DFT results

r²SCAN run on CrB4 (Pnnm) finished: density = 4.34 g/cm³, energy above competing phases = -61 meV/atom, cohesive energy = 5.92 eV/atom, states at Fermi level = 0.07 per eV per atom; vs experiment: density = 4.25 g/cm³ (theoretical density)
r²SCAN+U run on NiAc2O4 (I4/mmm) finished: density = 9.38 g/cm³, energy above competing phases = -21 meV/atom
r²SCAN+rVV10 run on ThPaBi (I4/mmm) finished: density = 12.62 g/cm³, cohesive energy = 5.64 eV/atom, states at Fermi level = 1.40 per eV per atom
r²SCAN run on Ti5As6 (P-31m) finished: density = 5.52 g/cm³, cohesive energy = 4.62 eV/atom, states at Fermi level = 0.45 per eV per atom
GGA-PBE run on SrScO3 (Pnma) finished: density = 4.31 g/cm³, energy above competing phases = 116 meV/atom, cohesive energy = 5.80 eV/atom, states at Fermi level = 0.79 per eV per atom
r²SCAN+D4 run on Ge2ClF7 (R3m) finished: density = 2.86 g/cm³, energy above competing phases = 27 meV/atom
r²SCAN+rVV10 run on Co2O2(SO4)·3H2O (I41), no spin finished: density = 3.41 g/cm³, cohesive energy = 4.13 eV/atom
r²SCAN run on LiIrTe2 (P-3m1) finished: density = 8.56 g/cm³
r²SCAN run on MnNi2Pd (P4/mmm) finished: density = 9.28 g/cm³, energy above competing phases = 61 meV/atom, cohesive energy = 4.37 eV/atom, states at Fermi level = 0.48 per eV per atom
r²SCAN+U+rVV10 run on MnHfF6 (Fm-3m) finished: density = 4.18 g/cm³, energy above competing phases = 35 meV/atom; vs experiment: density = 4.25 g/cm³ (X-ray density, X-ray powder diffraction)
r²SCAN run on Y2BeB2O7 (P-42_1m) finished: density = 4.59 g/cm³, cohesive energy = 6.99 eV/atom
r²SCAN run on BaNi3In4Ga (P6/mmm) finished: density = 6.93 g/cm³, energy above competing phases = 56 meV/atom, cohesive energy = 3.52 eV/atom, states at Fermi level = 0.52 per eV per atom
r²SCAN run on BaCuAs (P6_3/mmc) finished: density = 6.08 g/cm³, energy above competing phases = -38 meV/atom, cohesive energy = 3.84 eV/atom, states at Fermi level = 0.06 per eV per atom
GGA-PBE run on BaLa3O4N (Cmc2_1) finished: density = 6.22 g/cm³, energy above competing phases = 18 meV/atom, cohesive energy = 6.32 eV/atom
r²SCAN+U run on Rb3Mn2AuF12 (Pmm2) finished: density = 4.24 g/cm³, energy above competing phases = 69 meV/atom
GGA-PBEsol run on UNiGe (Pnma) finished: density = 12.93 g/cm³, states at Fermi level = 1.19 per eV per atom